DFT results

hybrid DFT (HSE06) run on ScInAlN3 in P3m1 finished: theoretical band gap = 2.87 eV
hybrid DFT (HSE06) run on YAg2Ga2 in Fmmm finished: density of states within about 0.4 eV of the Fermi level = 0.421 states/eV per atom
DFT (r2SCAN) run on WTi5N3 in P3m1 finished: volume = 12.3 Å³ per atom
hybrid DFT (HSE06) run on rhombohedral BiFeO3 in R3c, -1% uniaxial strain along [0001] finished: lowest optical phonon at the zone centre (negative if imaginary) = 78.13 cm⁻¹
PBEsol+D3 run on IBr in P21/c, at 4 GPa (remark: without LO-TO splitting) finished: highest zone-center phonon frequency = 213 cm⁻¹
MS2 run on ZrTiAu in I4mm (remark: doubtful: it includes the strain energy of another functional's geometry) finished: formation energy = -0.43 eV per atom
HSE12s run on La2P in Pnnm finished: density of states within about 0.2 eV of the Fermi level = 1.093 states/eV per atom, shear modulus (Hill average) = 19.96 GPa, Young's modulus (Hill average) = 51.32 GPa, Poisson's ratio (Hill average) = 0.285, longitudinal speed of sound in a polycrystal = 3.617 km/s, transverse speed of sound in a polycrystal = 1.982 km/s
SCAN run on K2CrOCl5 in Cm (remark: doubtful: it includes the strain energy of another functional's geometry) finished: formation energy = -1.63 eV per atom
DFT (r2SCAN) run on MgHf2In3 in P4/mmm finished: density of states within about 0.4 eV of the Fermi level = 0.461 states/eV per atom
DFT (r2SCAN) run on Zr3TiNb2N6 in C2/m finished: formation energy = -1.65 eV per atom
hybrid DFT (HSE06) run on TaTiPd2Cu2Al2 in P-4m2 finished: density of states within about 0.2 eV of the Fermi level = 0.204 states/eV per atom
hybrid DFT (HSE06) run on half-Heusler TiIrAs in F-43m finished: theoretical band gap = 1.57 eV
DFT (r2SCAN) run on Zr3Pd4As4 in I-42m finished: density = 7.438 g/cm³, mean distance to the nearest neighbour = 2.613 Å, lattice constant a = 6.102 Å, lattice constant c = 11.98 Å, mean distance from the As site to its 4 nearest neighbours = 2.626 Å
MACE-MPA-0+D3(BJ) (machine-learned potential) run on AcScTeO6 in P312, +2% uniaxial strain along [0001], other dimensions held (remark: without LO-TO splitting) finished: highest zone-center phonon frequency = 669 cm⁻¹
MACE-MPA-0 (machine-learned potential) run on Ga3AlSbAs3 in Pmm2 finished: elastic Debye temperature = 277.4 K
DFT-LDA run on CdHg3Te4 in R3m, at 0.5 GPa finished: lowest optical phonon at the zone centre (negative if imaginary) = 18.09 cm⁻¹